Calculated properties

We ran r2SCAN+rVV10 on Rb2AgGaAs2 (Ibam, #72) and found that its magnetic moment is 0.00 μ_B/atom.

When V5S8 (C2/m, #12) is calculated with r²SCAN (remark: the magnetic order is undecided), the magnetic moment is 0.10 μ_B/atom.

We ran PBEsol on BeMoO4 (F-43m, #216) and found that its magnetic moment is 0.00 μ_B/atom.

We ran r²SCAN on Ca4LuO(BO3)3 (Cm, #8) and found that its magnetic moment is 0.00 μ_B/atom.

When Cu(BF4)F (P21/c, #14) is calculated with r²SCAN, the magnetic moment is 0.00 μ_B/atom.

When MnSi2CN2 (P63mc, #186) is calculated with r²SCAN, the magnetic moment is 0.00 μ_B/atom.

We ran r²SCAN on Bi7Pt10O24 (P1, #1) and found that its magnetic moment is 0.00 μ_B/atom.

When TaNbO2I4 (P1, #1) is calculated with r2SCAN+D4, the magnetic moment is 0.00 μ_B/atom.